Simulation summary

formula	symmetry	case	functional	remark	distance from Ge to O (the 2 nearest O) [Å]	stretching force constant between Ge and O (the 2 nearest O) [eV/Å²]	distance from Ge to O (the 3rd to 5th nearest O) [Å]	stretching force constant between Ge and O (the 3rd to 5th nearest O) [eV/Å²]	distance from Ge to O (the 6th nearest O) [Å]	stretching force constant between Ge and O (the 6th nearest O) [eV/Å²]
rhombohedral indium gallium zinc oxide	R3m	germanium replacing indium (Ge_In), ordered model, charge +1	HSE06 hybrid DFT	its small supercell probably lowers the symmetry	1.96	3.6	1.96	3.1	1.98	2.2